Computed values

With r2SCAN, we obtain for an O atom (bonded to 4 Ga; 2.42 Å from the defect) at interstitial H (charge -1; as H on metal; nearest metals Ga at 1.5 Å, Ga at 2.1 Å, In at 2.8 Å, Ga at 2.8 Å and In at 2.9 Å) in amorphous In-Ga oxide (In:Ga = 1:2) (remark: such values missed their lab check; a learned potential made the glass; usually not the lowest form at this charge) a quadrupole coupling C_Q of ¹⁷O of 1.98 MHz and a field-gradient asymmetry η of 0.51. Calculations on an ordered monolayer of the amine C10H6F17N (R-NH2 → RNH2*, R = 1H,1H,2H,2H-perfluorodecyl) on unmodified molybdenum (110) (molecules packed at 3.58 per nm², 1 to a cell) with rev-vdW-DF2 (remark: this kind of calculation missed its lab check) yield a monolayer thickness (from the uncoated surface's top atom to the molecules', not counting H) of 14.4 Å.